amorphous Zr47Al32Hf21 oxynitride with 17% N by r²SCAN with HSE06's shift (remark: a learned potential made the glass) -> theoretical Tauc bandgap E_g 3.87 eV, refractive index at a wavelength of 633 nm 2.177
melt-quenched amorphous aluminum hafnium strontium oxynitride (Hf/(Al+Hf+Sr) = 0.26, Sr/(Al+Hf+Sr) = 0.19, N/(N+O) = 0.47) by r²SCAN with HSE06's shift (remark: a learned potential made the glass) -> theoretical Tauc bandgap E_g 3.74 eV, refractive index at a wavelength of 633 nm 2.046
amorphous Sb20Ge10Te48Se22 by r²SCAN with HSE06's shift (remark: a learned potential made the glass; this method failed a lab check: Tauc gap, between like materials) -> theoretical Tauc bandgap E_g 0.841 eV
amorphous Ge19S71Te10 by r²SCAN with HSE06's shift (remark: a learned potential made the glass; this method failed a lab check: Tauc gap, between like materials) -> theoretical Tauc bandgap E_g 1.98 eV
melt-quenched amorphous Hf0.3Te0.7O2 by r²SCAN with HSE06's shift (remark: a learned potential made the glass) -> theoretical Tauc bandgap E_g 3.70 eV, refractive index at a wavelength of 633 nm 2.082
melt-quenched amorphous aluminum yttrium hafnium silicon oxynitride (Y/(Al+Y+Hf+Si) = 0.23, Hf/(Al+Y+Hf+Si) = 0.19, Si/(Al+Y+Hf+Si) = 0.14, N/(N+O) = 0.08) by r²SCAN with HSE06's shift (remark: a learned potential made the glass) -> theoretical Tauc bandgap E_g 5.00 eV, refractive index at a wavelength of 633 nm 1.857
amorphous Zr30Ta29Ti21Hf20 oxide by r²SCAN with HSE06's shift (remark: a learned potential made the glass) -> theoretical Tauc bandgap E_g 4.52 eV, refractive index at a wavelength of 633 nm 2.175
melt-quenched amorphous Se0.57Sb0.2Te0.15Ge0.08 by r²SCAN with HSE06's shift (remark: a learned potential made the glass; this method failed a lab check: Tauc gap, between like materials) -> theoretical Tauc bandgap E_g 1.19 eV